formula; system; method; calculated Eg [eV]
In2SeS; free-standing 2D crystal; WC; 1.44